Simulation summary

[PBE+D3] Ge2SnSiO8 in Pmmm: ΔHf = -1.7 eV per atom